Computed values

With WC, we obtain for Al3ZnMg2Sb3Te3 in Cm an electron effective mass of 0.10 m_e.
With DFT (PBEsol), we obtain for MgZnTe2 in Fdd2 an electron effective mass of 0.13 m_e.
Calculations on Al4GaPAs4 in Imm2 with DFT (PBEsol) (remark: doubtful) yield an electron effective mass of 0.32 m_e.
Calculations on CaSrBa2S4 in Cmmm with DFT (PBEsol) (remark: doubtful) yield an electron effective mass of 0.42 m_e.
Calculations on Cs3K2AuAs2 in R-3m with r2SCAN+SOC yield an electron effective mass of 0.24 m_e.
With DFT (PBEsol), we obtain for InCuSrSeS2 in Cmc2_1 an electron effective mass of 0.15 m_e.
Calculations on a sheet of ZrSn3S7Se in Pm (1 layer) with HLE17 yield an electron effective mass of 0.43 m_e.
With r2SCAN meta-GGA, we obtain for SnTeO5 in C2/c an electron effective mass of 0.42 m_e.
With r2SCAN+D3(BJ), we obtain for Sn3S4Se2 in C2/m (remark: doubtful) an electron effective mass of 0.39 m_e.
With DFT (PBEsol), we obtain for Pb2Mg2Se3Te in P1 (remark: doubtful: it relaxed to a cell whose proportions differ from the given one's by over 8%) an electron effective mass of 0.18 m_e.
With DFT (PBEsol), we obtain for CoZn3Te4O12 in P-1 (remark: doubtful) an electron effective mass of 5.39 m_e.
Calculations on HgCdBe6S8 in F-43m with r2SCAN meta-GGA yield an electron effective mass of 0.23 m_e.